Q: What does DFT (r2SCAN) give for a Ga atom (bonded to 5 O at 1.82 to 2.08 Å) in amorphous InGaZnO4 of low density (4.75 g/cm³) (defect-free, quenched sample 4) (remark: such values missed their lab check; a learned potential made the glass)?
A: The NQCC C_Q for Ga-71 is -18.6 MHz and the electric field gradient asymmetry parameter is 0.15.

Q: What does r²SCAN with semicore states give for a Ga atom (bonded to 5 O at 1.87 to 2.13 Å) in amorphous Ga2O3 (defect-free, quenched sample 4) (remark: such values missed their lab check; a learned potential made the glass)?
A: The NQCC C_Q for Ga-71 is -27.5 MHz.

Q: What does HSE06 on r²SCAN geometries give for a Ga atom (bonded to 4 O; 3.20 Å from the defect) at interstitial H (charge -1; as a hydroxyl; nearest metals Zn at 2.4 Å, Ga at 2.6 Å, Ga at 2.7 Å, Zn at 3.0 Å and Ga at 3.0 Å) in amorphous indium gallium zinc oxide with an atomic ratio of In:Ga:Zn = 1:1:2 (remark: such values missed their lab check; a learned potential made the glass; metals trap two of the electrons, and in HSE06 such forms are almost never as stable as charge +1)?
A: The NQCC C_Q for Ga-71 is 15.0 MHz.

Q: What does r²SCAN with semicore states give for a Ga atom (bonded to 4 O at 1.81 to 1.91 Å) in amorphous indium gallium zinc oxide with an atomic ratio of In:Ga:Zn = 3:2:1 (undefected host, quenched structure no. 1) (remark: such values missed their lab check; a learned potential made the glass)?
A: The NQCC C_Q for Ga-71 is 20.1 MHz.

Task: estimate the HSE06 on r²SCAN geometries result for a Ga atom (bonded to 4 O; 2.75 Å from the defect) at an O vacancy (charge +2; the missing O was bonded to 4 Ga; nearest metals Ga at 2.2 Å, Ga at 2.2 Å, Ga at 2.5 Å, Ga at 2.7 Å and Ga at 3.5 Å) in amorphous indium gallium oxide with an atomic In:Ga ratio of 1:5 (remark: such values missed their lab check; a learned potential made the glass).
Answer: NQCC C_Q for Ga-71 19.0 MHz

Q: What does HSE06 on r²SCAN geometries give for a Ga atom (bonded to 4 O; 3.05 Å from the defect) at an O vacancy holding two H (charge +2; as one H on metal and a hydroxyl; the missing O was bonded to 1 Ga and 3 Zn; nearest metals Ga at 1.7 Å, Zn at 2.1 Å, Zn at 2.2 Å, Zn at 2.7 Å and Ga at 3.0 Å) in amorphous indium gallium zinc oxide with an atomic ratio of In:Ga:Zn = 1:3:2 (remark: such values missed their lab check; a learned potential made the glass; includes a lasting rearrangement of the glass)?
A: The NQCC C_Q for Ga-71 is 8.8 MHz.

Q: What does DFT (r2SCAN) give for a Ga atom (bonded to 5 O at 1.90 to 1.99 Å) in amorphous indium gallium oxide with an atomic In:Ga ratio of 1:1 (undefected host, quenched structure no. 2) (remark: such values missed their lab check; a learned potential made the glass)?
A: The NQCC C_Q for Ga-71 is 14.0 MHz and the electric field gradient asymmetry parameter is 0.68.

Q: What does LAK on r²SCAN geometries give for a Ga atom (bonded to 5 O; 4.00 Å from the defect) at interstitial H (charge +1; as a hydroxyl; nearest metals Ga at 2.4 Å, In at 2.5 Å, Ga at 2.5 Å, In at 2.6 Å and In at 3.3 Å) in amorphous In-Ga oxide (In:Ga = 3:1) (remark: such values missed their lab check; a learned potential made the glass)?
A: The NQCC C_Q for Ga-71 is -14.7 MHz.

Q: What does DFT (r2SCAN) give for a Ga atom (bonded to 4 O; 3.48 Å from the defect) at interstitial H (charge -1; as H on metal; nearest metals Zn at 1.6 Å, Zn at 1.8 Å, Zn at 1.9 Å, Zn at 3.3 Å and Zn at 3.4 Å) in amorphous gallium zinc oxide with an atomic Ga:Zn ratio of 1:5 (remark: such values missed their lab check; a learned potential made the glass; usually not the lowest form at this charge; the sign means little, as η is near 1)?
A: The NQCC C_Q for Ga-71 is -13.0 MHz and the electric field gradient asymmetry parameter is 1.

Q: What does LAK on r²SCAN geometries give for a Ga atom (bonded to 4 O; 3.68 Å from the defect) at an O vacancy (charge +2; the missing O was bonded to 2 In and 1 Ga; nearest metals In at 2.2 Å, Ga at 2.7 Å, Zn at 2.7 Å, In at 2.7 Å and Zn at 3.0 Å) in amorphous indium gallium zinc oxide with an atomic ratio of In:Ga:Zn = 2:1:1 (remark: such values missed their lab check; a learned potential made the glass)?
A: The NQCC C_Q for Ga-71 is -20.3 MHz.

Task: estimate the HSE06 on r²SCAN geometries result for a Ga atom (with a share of the trapped electrons; neighbours O at 1.86, 1.93 and 1.95 Å; nearest metal Ga at 2.50 Å; 1.68 Å from the defect) at an O vacancy (charge 0; the missing O was bonded to 2 Ga and 1 Zn; nearest metals Ga at 1.3 Å, Ga at 1.7 Å, Zn at 2.3 Å, Ga at 3.1 Å and Zn at 3.1 Å) in amorphous In-Ga-Zn oxide (In:Ga:Zn = 1:3:6) (remark: such values missed their lab check; a learned potential made the glass).
Answer: NQCC C_Q for Ga-71 -25.2 MHz and electric field gradient asymmetry parameter 0.17

Task: estimate the DFT (r2SCAN) result for a Ga atom (bonded to 5 O; to 4 O without the defect; 2.96 Å from the defect) at an O vacancy holding one H (charge -1; as H on metal; the missing O was bonded to 3 Ga; nearest metals Ga at 1.5 Å, Ga at 1.7 Å, Ga at 1.9 Å, Ga at 3.3 Å and Ga at 3.5 Å) in amorphous gallium zinc oxide with an atomic Ga:Zn ratio of 5:1 (remark: such values missed their lab check; a learned potential made the glass; metals trap two of the electrons, and in HSE06 such forms are almost never as stable as charge +1; the sign means little, as η is near 1).
Answer: NQCC C_Q for Ga-71 -21.1 MHz and electric field gradient asymmetry parameter 0.96

Q: What does HSE06 on r²SCAN geometries give for a Ga atom (bonded to 4 O; 3.39 Å from the defect) at an O vacancy holding one H (charge -1; as H on metal; the missing O was bonded to 3 In and 1 Ga; nearest metals Ga at 1.6 Å, In at 2.2 Å, In at 2.4 Å, In at 2.5 Å and Ga at 3.4 Å) in amorphous indium gallium zinc oxide with an atomic ratio of In:Ga:Zn = 2:1:2 (remark: such values missed their lab check; a learned potential made the glass; the structure isn't a minimum in HSE06; it may ionize in a larger cell; metals trap two of the electrons, and in HSE06 such forms are almost never as stable as charge +1; the sign means little, as η is near 1)?
A: The NQCC C_Q for Ga-71 is -17.5 MHz.

Q: What does DFT (r2SCAN) give for a Ga atom (bonded to 4 O; 3.21 Å from the defect) at an O vacancy holding two H (charge 0; as two H on metals; the missing O was bonded to 1 In and 2 Ga; nearest metals Ga at 2.1 Å, Ga at 2.4 Å, In at 2.5 Å, Ga at 2.9 Å and Ga at 3.3 Å) in amorphous indium gallium zinc oxide with an atomic ratio of In:Ga:Zn = 1:4:1 (remark: such values missed their lab check; a learned potential made the glass)?
A: The NQCC C_Q for Ga-71 is 16.8 MHz and the electric field gradient asymmetry parameter is 0.53.

Q: What does r²SCAN with semicore states give for a Ga atom (bonded to 4 O at 1.81 to 1.87 Å) in amorphous gallium zinc oxide with an atomic Ga:Zn ratio of 1:2 (undefected host, quenched structure no. 1) (remark: such values missed their lab check; a learned potential made the glass)?
A: The NQCC C_Q for Ga-71 is -10.8 MHz.

Task: estimate the DFT (r2SCAN) result for a Ga atom (bonded to 4 O; 3.26 Å from the defect) at interstitial H (charge +1; as a hydroxyl; nearest metals In at 2.4 Å, In at 2.6 Å, In at 2.7 Å, Zn at 2.7 Å and In at 3.1 Å) in amorphous indium gallium zinc oxide with an atomic ratio of In:Ga:Zn = 4:1:1 (remark: such values missed their lab check; a learned potential made the glass).
Answer: NQCC C_Q for Ga-71 29.0 MHz and electric field gradient asymmetry parameter 0.12

Task: estimate the HSE06 on r²SCAN geometries result for a Ga atom (bonded to 4 O; 2.52 Å from the defect) at interstitial H (charge -1; as a hydroxyl; nearest metals Zn at 2.3 Å, Ga at 2.3 Å, Ga at 2.5 Å, Ga at 3.2 Å and Zn at 3.3 Å) in amorphous gallium zinc oxide with an atomic Ga:Zn ratio of 1:1 (remark: such values missed their lab check; a learned potential made the glass; it may ionize in a larger cell; metals trap two of the electrons, and in HSE06 such forms are almost never as stable as charge +1; includes a lasting rearrangement of the glass).
Answer: NQCC C_Q for Ga-71 30.3 MHz

Q: What does LAK on r²SCAN geometries give for a Ga atom (bonded to 4 O; 3.82 Å from the defect) at an O vacancy (charge 0; the missing O was bonded to 3 In; nearest metals In at 1.3 Å, In at 1.9 Å, In at 2.6 Å, In at 3.6 Å and Zn at 3.8 Å) in amorphous In-Ga-Zn oxide (In:Ga:Zn = 3:1:2) (remark: such values missed their lab check; a learned potential made the glass)?
A: The NQCC C_Q for Ga-71 is 13.0 MHz.

Task: estimate the DFT (r2SCAN) result for a Ga atom (bonded to 5 O; to 6 O without the defect; 3.99 Å from the defect) at an O vacancy holding one H (charge +1; as H on metal; the missing O was bonded to 3 Ga; nearest metals Ga at 1.9 Å, Ga at 2.3 Å, Ga at 2.3 Å, Zn at 2.5 Å and Ga at 3.4 Å) in amorphous indium gallium zinc oxide with an atomic ratio of In:Ga:Zn = 1:2:1 (remark: such values missed their lab check; a learned potential made the glass).
Answer: NQCC C_Q for Ga-71 21.3 MHz and electric field gradient asymmetry parameter 0.66

Q: What does HSE06 on r²SCAN geometries give for a Ga atom (bonded to 4 O; 3.09 Å from the defect) at an O vacancy (charge +2; the missing O was bonded to 2 In and 2 Zn; nearest metals Zn at 2.2 Å, Zn at 2.7 Å, In at 2.9 Å, Ga at 3.1 Å and Ga at 3.1 Å) in amorphous In-Ga-Zn oxide (In:Ga:Zn = 3:1:1) (remark: such values missed their lab check; a learned potential made the glass)?
A: The NQCC C_Q for Ga-71 is 7.9 MHz.

Task: estimate the HSE06 on r²SCAN geometries result for a Ga atom (with a share of the trapped electrons; neighbours O at 1.89, 1.93 and 1.96 Å; nearest metal In at 2.83 Å; 1.55 Å from the defect) at an O vacancy (charge 0; the missing O was bonded to 1 In, 2 Ga and 1 Zn; nearest metals Ga at 1.5 Å, In at 1.9 Å, Zn at 2.0 Å, Ga at 2.4 Å and In at 3.2 Å) in amorphous indium gallium zinc oxide with an atomic ratio of In:Ga:Zn = 2:1:3 (remark: such values missed their lab check; a learned potential made the glass).
Answer: NQCC C_Q for Ga-71 -18.8 MHz and electric field gradient asymmetry parameter 0.46